DFT results

compound; symmetry; system; method; nearest-neighbor distance averaged over all atoms [Å]; slab thickness between the outermost nuclei [Å]; minimum nearest-neighbour distance [Å]
potassium thallium gold telluride KTlAu₂Te₂; P-3m1; (11-20) face, 7.0 Å thick layer; r²SCAN; 2.875; 5.165; 2.617
magnesium copper phosphide MgCuP; P6₃mc; (10-10) face, 13.7 Å thick layer; r²SCAN; 2.404; 12.54; 2.232
Hf2ZrMo3N6; P-62m; (10-10) surface, 4.4 Å film; r²SCAN; 2.094; 2.966; 2.026
intermetallic Mg₃YSc₃ (0001); P6₃/m; 5.2 Å thick layer; r²SCAN; 3.112; 2.979; 3.057